Calculated properties

crystal, space group, case, method, result
cubic Li6MgI8, Fm-3m, (311) facet, r2SCAN, specific surface energy 0.18 J m⁻²
Y3GaO6, Cmc21, -, r2SCAN, formation energy from the elements -3.45 eV atom⁻¹
Dy4NiIn, F-43m, -, r2SCAN, ρ 8.92 g/cm^3; formation energy with respect to competing phases 8 meV/atom; DOS at the Fermi level 0.96 per eV per atom
monoclinic Cr(BF4)F, C2/c, -, r²SCAN+U, formation energy from the elements -2.91 eV atom⁻¹